DFT results

Compound & Space group & Method & Result \\
\hline
DyCo3Ga2 & P6/mmm & r2SCAN meta-GGA & elastic shear modulus 60.0 GPa; modulus of elasticity in tension 157 GPa; lateral contraction ratio ν 0.30; density 9.01 g/cm3; bulk modulus (K) 134 GPa; Ranganathan–Ostoja-Starzewski anisotropy index 0.05 \\
Rb2NpSnTe4 & P2/m & r2SCAN+rVV10 & spacing between the uppermost valence band and the next one of like spin 0.18 eV \\
cubic Gd6Zn23 & No. 225 & r2SCAN meta-GGA & density of states at the Fermi energy 0.37 per eV per atom \\
Sc2CO & Pmmn & r2SCAN meta-GGA & R(450 nm) 29 %; R(550 nm) 32 %; R(633 nm) 33 %; R(650 nm) 34 % \\
tetragonal SrMgIn2 & No. 123 & r2SCAN meta-GGA & σ_abs/V for a small spherical nanoparticle in water at λ = 400–700 nm 19 μm²/μm³; σ_abs/V for a small spherical nanoparticle in water at λ = 700–1350 nm 2.6 μm²/μm³ \\
AgTaF6 & P42/mcm & r2SCAN meta-GGA & DOS effective mass md* of the conduction band 1.1 m0; NC (300 K) 2.7e+19 cm^-3; energy offset of the second conduction band from the first 0.08 eV; hole mass 6.8 m0; mh* (DOS) 8.3 m0; effective density of states for holes at room temperature 6e+20 cm^-3 \\
tetragonal Ba2Zn3InAl4 & No. 115 & r2SCAN meta-GGA & number of 5p electrons per barium atom in filled states 6.0; occupied Ba 5p band center relative to the Fermi level -13.30 eV; number of 3d electrons per zinc atom in filled states 10; occupied Zn 3d band center relative to the Fermi level -7.29 eV; number of 5s electrons per indium atom in filled states 1.1; occupied In 5s band center relative to the Fermi level -6.01 eV \\
trigonal Mg3Pt2 & No. 164 & r2SCAN meta-GGA & ωp 5.79 eV; Fermi-surface rms average of vF 8.00 ×10⁵ m/s; ρ·λ 12.4 ×10⁻¹⁶ Ω m²; plasma frequency along the direction where it is lowest 5.38 eV; maximum plasma frequency 5.99 eV; resistivity–mean free path product along the best axis 12.0 ×10⁻¹⁶ Ω m² \\
orthorhombic Rb2PbO3 & No. 62 & r2SCAN shifted to the HSE06 gap & refractive index na at 589 nm 2.02; refractive index at 589 nm for light polarized along b 1.93; nc(589 nm) 1.96 \\
tetragonal Ru2Ga & No. 139 & r2SCAN meta-GGA & avg. Bader vol. (Ru) 14.6 Å3; avg. Bader vol. (Ga) 12.2 Å3 \\
cubic BaIrIn3 & No. 221 & r2SCAN meta-GGA & bulk modulus B 70 GPa \\
Ca2Rh4PtSb3 & P-4m2 & r2SCAN meta-GGA & Ca-site Vzz -1.01 ×10²¹ V/m²; EFG asymmetry (Ca) 0.85; magnitude of CQ(Ca) 0.999 MHz; maximum calcium nuclear quadrupole resonance (NQR) frequency 0.197 MHz \\